Computed values

formula, symmetry, system, method, remark, result
calcium nickel nitride, P4/mmm, under uniaxial strain of +0.8% in the [001] direction, PBEsol, -, "DOS near EF (about ±0.2 eV) 0.512 states/eV per atom; mean Fermi speed 4.441 10⁵ m/s; strain energy Es 1.467 meV atom⁻¹; σ (uniaxial, tension positive) 3.948 GPa"
Hf3Ge2, P4/mbm, "-3.6% equibiaxial strain in (001), other strain components zero", HSEsol+SOC, -, DOS near EF (about ±0.2 eV) 0.461 states/eV per atom
MgTaRuPt, F-43m, -, LDA, -, DOS near EF (about ±0.2 eV) 0.764 states/eV per atom; mean Fermi speed 3.243 10⁵ m/s
VCuAl, P4/nmm, -1.5% isotropic strain within the (100) plane, HSE06, -, DOS near EF (about ±0.2 eV) 0.334 states/eV per atom
A15 Ti3Ir, Pm-3n, "+2% uniaxial strain along [001], other dimensions held", r2SCAN, -, "DOS near EF (about ±0.2 eV) 1.256 states/eV per atom; strain energy Es 3.514 meV atom⁻¹; σ (uniaxial, tension positive) 3.655 GPa"
Zr4CrAlN2, P-6m2, -, HSE06, doubtful, DOS near EF (about ±0.2 eV) 0.487 states/eV per atom
Sr2CrReO6, Fm-3m, -, LAK, doubtful, DOS near EF (about ±0.2 eV) 0.267 states/eV per atom; spin polarization near the Fermi level -100 %; maximum local spin moment 2.639 μB
MnIr2, C2/m, -, HSE06, not the ground state; doubtful, DOS near EF (about ±0.2 eV) 0.731 states/eV per atom
Yb2AgAuIn4, Amm2, under uniaxial strain of +1.5% in the [010] direction, rMS-RPBEl, doubtful, DOS near EF (about ±0.2 eV) 0.325 states/eV per atom
Ni2Cu, Immm, -, PBEsol, -, DOS near EF (about ±0.2 eV) 1.549 states/eV per atom; mean Fermi speed 1.997 10⁵ m/s; spin polarization near the Fermi level -72.98 %; maximum local spin moment 0.459 μB
BaNbS3, Pm-3m, +1.5% biaxial strain in the (001) plane, r2SCAN+SOC, -, DOS near EF (about ±0.2 eV) 0.288 states/eV per atom; strain energy Es 5.222 meV atom⁻¹; average of the two in-plane principal stresses (tension taken as positive) 2.440 GPa
ordered Sc2Cd0.5Zn0.5Cu, R-3m, -0.75% isotropic strain within the (0001) plane, BEEF-vdW, -, DOS near EF (about ±0.2 eV) 0.955 states/eV per atom
fcc columbium, -, -, r2SCAN, -, DOS near EF (about ±0.2 eV) 1.350 states/eV per atom; mean Fermi speed 5.362 10⁵ m/s
Sr5LaN4, C2/m, -, r2SCAN, "doubtful: the average over energy may be far from the value at the Fermi level itself, and can even change the other way", DOS near EF (about ±0.2 eV) 0.288 states/eV per atom
RbAg3I6, Cmmm, -, r2SCAN, -, DOS near EF (about ±0.2 eV) 0.379 states/eV per atom
ordered Si0.5Ge0.125Sn0.375, P3m1, -, PBEsol+D3(BJ), -, DOS near EF (about ±0.2 eV) 0.030 states/eV per atom
ZrTaRu2, P4/mmm, under uniaxial strain of -1.2% in the [100] direction, HSE06, -, "DOS near EF (about ±0.2 eV) 0.563 states/eV per atom; mean Fermi speed 4.740 10⁵ m/s; strain energy Es 3.143 meV atom⁻¹; σ (uniaxial, tension positive) -5.020 GPa"
Hf2RhNi3Al2, P3m1, -, r2SCAN, -, DOS near EF (about ±0.2 eV) 0.578 states/eV per atom
In2Si, Fm-3m, -, LDA, doubtful, DOS near EF (about ±0.2 eV) 0.214 states/eV per atom
Mn5Fe4Pd, P4/mmm, -, WC, -, DOS near EF (about ±0.2 eV) 1.085 states/eV per atom; spin polarization near the Fermi level 47.32 %; maximum local spin moment 2.956 μB
Hf4MnFe3, P4/mmm, -, optPBE-vdW, -, DOS near EF (about ±0.2 eV) 0.542 states/eV per atom; spin polarization near the Fermi level -24.63 %; maximum local spin moment 0.306 μB
TiPtNiGa, F-43m, -, LAK, -, DOS near EF (about ±0.2 eV) 0.767 states/eV per atom; mean Fermi speed 3.051 10⁵ m/s
sudovikovite (platinum(IV) selenide), -, -, LDA, -, DOS near EF (about ±0.2 eV) 0.249 states/eV per atom; mean Fermi speed 3.799 10⁵ m/s
Mn3Cu2Zn3, Immm, -, r2SCAN, -, DOS near EF (about ±0.2 eV) 0.426 states/eV per atom; spin polarization near the Fermi level -43.86 %; maximum local spin moment 3.853 μB